First-principles data

SrPtO3 (P63mc) by DFT-r2SCAN → average Bader volume per Sr atom 18.1 Å^3, average Bader volume per Pt atom 13.2 Å^3, average Bader volume per O atom 13.8 Å^3
Eu(OH)$_{2}$·H$_{2}$O (P2$_{1}$/m, monoclinic) by DFT-r2SCAN → magnetization M 0.9 μB per atom
Sr2Al2SiO7 (P21) by DFT-r2SCAN → pressure derivative of the band gap 40.9 meV/GPa, calculated hydrostatic deformation potential of the gap (dE_g/dlnV) -4.29 eV, calculated V(∂E$_{g}$^dir/∂V) -3.97 eV, B 105 GPa
NiInHfSe$_{3}$ (Cmcm, orthorhombic) by DFT-r2SCAN → magnetization M 0.0 μB per atom
AgGaSiSe$_{4}$ (I-4, tetragonal) by r²SCAN+rVV10 → zz component of the Ag electric-field-gradient tensor in its principal axis system 3.51 ×10²¹ V/m², asymmetry parameter of the electric field gradient at Ag 0.00, zz component of the Ga electric-field-gradient tensor in its principal axis system -0.42 ×10²¹ V/m², asymmetry parameter of the electric field gradient at Ga 0.00, unsigned quadrupole coupling constant (QCC) of Ga 1.75 MHz, highest-frequency Ga NQR line 0.876 MHz
V$_{2}$FeNi$_{5}$ (Pbam, orthorhombic) by DFT-r2SCAN → on-site magnetic moment m_V 1.19 μ_B, on-site magnetic moment m_Fe -2.47 μ_B
MgGeF6 (P312) by DFT-r2SCAN → NN Ge–F separation 1.80 Å, NN Mg–F separation 2.00 Å
β′-Mg$_{9}$Si$_{5}$ by DFT-r2SCAN → average volume per atom 19 Å^3/atom
KLiCd$_{3}$O$_{4}$ (Cm, monoclinic) by DFT-r2SCAN → energy above the convex hull 1 meV per atom, cohesive energy (E$_{coh}$) 3.28 eV per atom, D$_{calc}$ 5.49 g cm⁻³
Sc$_{4}$RhGa$_{3}$ (Pmm2, orthorhombic) by DFT-r2SCAN → ⟨q$_{Bader}$⟩(Sc) 1.48 e, ⟨q$_{Bader}$⟩(Rh) -1.92 e, ⟨q$_{Bader}$⟩(Ga) -1.33 e
Ac2ScGaO6 (Fm-3m) by DFT-r2SCAN → average volume per atom 13 Å^3/atom
C6H6ClO2PSn (P-1) by r²SCAN+rVV10 → number of electrons in occupied 2p states per C atom 2.9, centre of gravity of the occupied C 2p states with respect to the top of the valence band -4.23 eV, number of electrons in occupied 3p states per P atom 1.7, centre of gravity of the occupied P 3p states with respect to the top of the valence band -5.75 eV, number of electrons in occupied 2p states per O atom 5.0, centre of gravity of the occupied O 2p states with respect to the top of the valence band -3.39 eV
ordered Cs$_{0.6}$Na$_{0.4}$I (Immm, orthorhombic) by r²SCAN shifted to the HSE06 gap+SOC → refractive index in the long-wavelength limit 1.80, optical permittivity ε$_{opt}$ 3.24, optical constant n at 589 nm 1.85, long-wavelength Δn 0.009, Δn at 589 nm 0.010, Abbe number 25
CaPbGeBr6 (P-31c) by r²SCAN+rVV10 → number of electrons in occupied 4p states per Br atom 5.5, centre of gravity of the occupied Br 4p states with respect to the top of the valence band -2.40 eV
MnNiGe (P4/nmm, tetragonal) by DFT-r2SCAN → magnetization M 1.1 μB per atom
SrPt3O4 (Pm-3n) by DFT-r2SCAN → unscreened Drude plasma energy 1.70 eV, absorptance averaged over the solar spectrum in the opaque limit 59 %, daylight transmittance of a 10 nm film 48 %, average interband ε₂ between 800 and 2500 nm 16